Simulation summary

According to r2SCAN+rVV10, neutral V$_\text{Pt}$ (site 1 of 4) in ordered PtS$_{1.25}$Te$_{0.75}$ (space group Pm) (24 atoms/cell) has an average outward breathing displacement of the defect's nearest neighbours of -0.051 Å and a maximum host-atom displacement of 0.652 Å.

At the r2SCAN meta-GGA level, neutral V$_\text{Pt}$ in PtNiCuAl$_3$ intermetallic (space group P3m1) (36 atoms/cell) shows an average outward breathing displacement of the defect's nearest neighbours of -0.105 Å and a maximum host-atom displacement of 0.136 Å.

According to r2SCAN meta-GGA, neutral Ga$_\text{Ge}$ in lanthanum gallium germanide (La$_3$Ga$_3$Ge) (space group Imm2) (35 atoms/cell) has an average outward breathing displacement of the defect's nearest neighbours of -0.027 Å and a maximum host-atom displacement of 0.032 Å.

At the r2SCAN meta-GGA level, neutral V$_\text{Rb}$ in ordered Rb$_{0.4}$Na$_{0.6}$Br (space group C2/m) (30 atoms/cell) shows an average outward breathing displacement of the defect's nearest neighbours of 0.095 Å and a maximum host-atom displacement of 0.129 Å.

At the r2SCAN meta-GGA level, a neutral Ti-on-Hf antisite in HfZrTi3N5 (space group R3m) (40-atom cell) shows an average outward breathing displacement of the defect's nearest neighbours of -0.031 Å and a maximum host-atom displacement of 0.049 Å.

According to r2SCAN meta-GGA, neutral V$_\text{O}$ (site 2 of 4) in cesium lithium titanium oxide (Cs$_2$Li$_2$TiO$_4$) (space group P$\bar{1}$) (36 atoms/cell) has an average outward breathing displacement of the defect's nearest neighbours of 0.171 Å and a maximum host-atom displacement of 0.172 Å.

According to DFT (PBEsol), neutral V$_\text{Ag}$ (site 1 of 3) in silver fluoride (Ag$_5$F$_6$) (space group C2/m) (33 atoms/cell) has an average outward breathing displacement of the defect's nearest neighbours of 0.385 Å and a maximum host-atom displacement of 0.408 Å.

At the r2SCAN meta-GGA level, neutral Zn$_\text{Ni}$ in ScNi$_4$Zn intermetallic (space group F$\bar{4}$3m) (24 atoms/cell) shows an average outward breathing displacement of the defect's nearest neighbours of 0.012 Å and a maximum host-atom displacement of 0.051 Å.

At the r2SCAN meta-GGA level, neutral V$_\text{C}$ (next to 4 Hf and 2 Ta) in Hf$_2$Ta$_2$C$_3$N (space group Pmmm) (32 atoms/cell) shows an average outward breathing displacement of the defect's nearest neighbours of 0.069 Å and a maximum host-atom displacement of 0.132 Å.

At the r2SCAN meta-GGA level, a neutral Cu vacancy (6-fold site) in LaNiCu2 (space group R3m) (32-atom cell) shows an average outward breathing displacement of the defect's nearest neighbours of -0.045 Å and a maximum host-atom displacement of 0.054 Å.

According to r2SCAN meta-GGA, a neutral Y-on-Ba antisite (site 2 of 2) in Ba2LaYSe4 (space group P2/m) (32-atom cell) has an average outward breathing displacement of the defect's nearest neighbours of -0.194 Å and a maximum host-atom displacement of 0.215 Å.

According to r2SCAN meta-GGA, neutral Ta$_\text{Mo}$ in tantalum molybdenum nitride (Ta$_2$MoN$_3$) (space group P$\bar{6}$2m) (36 atoms/cell) has an average outward breathing displacement of the defect's nearest neighbours of 0.019 Å and a maximum host-atom displacement of 0.254 Å.